| Compound | Symmetry | Method | Bader volume averaged over Ce sites [Å^3] | Bader volume averaged over O sites [Å^3] | Bader volume averaged over N sites [Å^3] |
|---|---|---|---|---|---|
| Ce₅ON₄ | Immm | DFT-r2SCAN | 18.5 | 12.9 | 14.6 |